Task: estimate the rev-vdW-DF2 result for HBr on p(2×1)-O/W(110), 0.5 ML O in threefold hollows (non-dissociative adsorption, θ = 0.88 nm⁻²) (remark: at best metastable, as a reacted form is lower in r2SCAN+rVV10).
Answer: shortest interfacial Br-W bond, adsorbate Br to substrate W 3.20 Å